DFT results

La2NiRh3 (space group R-3m) by r2SCAN meta-GGA → imaginary dielectric function ε2 (interband only) at 3 eV 19, imaginary dielectric function ε2 (interband only) at 5 eV 9.5
Sr2PtAg3Sn4 (space group No. 115) by r2SCAN meta-GGA → imaginary dielectric function ε2 (interband only) at 0.5 eV 63, imaginary dielectric function ε2 (interband only) at 0.75 eV 37, imaginary dielectric function ε2 (interband only) at 1 eV 36, imaginary dielectric function ε2 (interband only) at 1.25 eV 17, imaginary dielectric function ε2 (interband only) at 1.5 eV 12, imaginary dielectric function ε2 (interband only) at 2 eV 8.2
Mg14ZnBi (space group No. 187) by r2SCAN meta-GGA → imaginary dielectric function ε2 (interband only) at 3 eV 4.3, imaginary dielectric function ε2 (interband only) at 5 eV 0.92
Ni2CuAuZn4 (space group No. 166) by r2SCAN meta-GGA → imaginary dielectric function ε2 (interband only) at 3 eV 11, imaginary dielectric function ε2 (interband only) at 5 eV 7.2